DFT results

Crystal	Space group	Case	Method	Remark	Result
FeCoB2	Amm2, No. 38	-	DFT-PBE	-	density of electronic states g(E) within roughly 0.2 eV on either side of the Fermi level 0.632 states/eV per atom; Fermi velocity averaged over the Fermi surface 2.053 10⁵ m/s; electron spin polarization in an energy window around E_F -32.34 %; largest local magnetic moment (spin contribution) 1.010 μ_B
NbSi2CGe2	P3m1, No. 156	-	DFT-PBEsol	-	density of electronic states g(E) within roughly 0.2 eV on either side of the Fermi level 0.411 states/eV per atom
Pb3C2Ge	I-4m2, No. 119	-	revPBE	doubtful	density of electronic states g(E) within roughly 0.2 eV on either side of the Fermi level 0.467 states/eV per atom
HfW	P4/mmm, No. 123	cell parameters taken from TiW	AM05	-	density of electronic states g(E) within roughly 0.2 eV on either side of the Fermi level 0.855 states/eV per atom; Fermi velocity averaged over the Fermi surface 5.765 10⁵ m/s